At the r²SCAN level, the Ca-Ga-Al compound Ca₃Ga₂Al₄ (C2/m, monoclinic) shows a mean atoms-in-molecules (AIM) charge on Ca of 1.33 e, a mean atoms-in-molecules (AIM) charge on Ga of -1.80 e and a mean atoms-in-molecules (AIM) charge on Al of -0.10 e.
At the r²SCAN level, Rb₄K₃AgF₈ (rubidium potassium silver fluoride) (R3̄m, rhombohedral) shows a Vzz(K) of 1.48 ×10²¹ V/m², a quadrupole asymmetry parameter for potassium of 0.48, an unsigned quadrupole coupling constant (QCC) of K of 2.16 MHz, a K NQR frequency ν_NQR (highest line) of 1.12 MHz, a Vzz(Ag) of 1.73 ×10²¹ V/m² and a quadrupole asymmetry parameter for silver of 0.00.